Simulation summary

1. In4AlP3Sb2 (Imm2): PBEsol shear modulus (Hill average) 27.50 GPa, Young's modulus (Hill average) 71.21 GPa, Poisson's ratio (Hill average) 0.295, Vickers hardness (empirical estimate) 4.152 GPa, longitudinal speed of sound in a polycrystal 4.378 km/s, transverse speed of sound in a polycrystal 2.361 km/s
2. CrRh3 (Pm-3m), +2% biaxial strain in the (001) plane, other dimensions held: PBEsol net moment 0.30 μB/atom
3. Ni2Ge (P63/mmc, hexagonal), uniaxial strain ∥ [11-20]: -0.8%: PET-OMAD-S (machine-learned potential) energy relative to the unstrained cell 0.258 meV/atom, uniaxial stress, positive in tension -0.905 GPa
4. Sn3P4 (P-43m, cubic), (111)-plane biaxial strain: -0.8%: DD-RSH-CAM computed band gap 1.32 eV
5. AlInSi2Te6 (P312, trigonal): rev-vdW-DF2 volume 30.2 Å³/atom
6. V2MnRu3 (P4/mmm): PBEsol (remark: not the ground state) lattice constant a 2.988 Å, lattice constant c 8.838 Å, density 9.681 g/cm³, mean distance to the nearest neighbour 2.548 Å
7. VPtGe (P21/m, monoclinic): r²SCAN volume 14.5 Å³/atom
8. BaSrAgAs (F-43m): PBEsol volume 28.9 Å³/atom